When the reaction SH* → S* + H* (decomposition of an adsorbed fragment; the group's H moves to a surface As atom that is three or more bonds from its site, and its S atom bonds to a surface Al atom that is two bonds from its site) at two bonded surface atoms (Al-SH and As-H) on otherwise clean AlAs(110) surface (simulation cell of area 1.36 nm²) is calculated with r2SCAN+rVV10 (remark: the saddle covers only part of the step), the change in the supercell dipole moment along the outward surface normal from the pre-reaction surface to the TS is 0.03 e Å.
We ran ωB97X-D3(BJ) on the gas-phase ligand exchange CoCl2 + SiH3N(CH3)2 → Co(N(CH3)2)Cl + SiH3Cl and found that its Co–N internuclear separation for the new bond in the first-listed product is 1.80 angstrom, its Co–N Mayer bond order in the first product (new bond) is 1.05, its partial atomic charge (Hirshfeld) on Co in product 1 is 0.43 e, its length of the newly formed Si–Cl bond in the second product is 2.05 angstrom, its Mayer bond order (MBO) of the newly formed Si–Cl bond in the second product is 1.13 and its Hirshfeld (stockholder) charge on the second product's Si atom is 0.34 e.
We ran CCSD(T) with a fixed core hole on r2SCAN+rVV10 geometries on a C atom (bonded to 3 H and O) of gaseous methanol (MeOH) (gas phase, single molecule) and found that its carbon 1s core-electron binding energy shift (ΔCEBE) from C bonded to 4 H in gaseous CH₄ is 1.63 eV.
When substitutional Ni on the Zr site (Ni_Zr) in m-ZrO₂ (charge -2, spin 1, about C1 symmetry, nucleus: O with 2 Zr at 1.97 to 2.09 Å and 1 Ni at 1.98 Å, 1.98 Å from the atom with the most spin) is calculated with DD-PBE0 on HSE06 geometries, the isotropic hyperfine parameter a for ¹⁷O is -23.7 MHz, the ¹⁷O dipolar hyperfine coupling T (A∥ = a_iso + 2T) is -4.98 MHz, the ¹⁷O quadrupolar coupling constant C_Q is -1.07 MHz and the integrated spin magnetization in the atom's Voronoi volume is 0.048 electrons.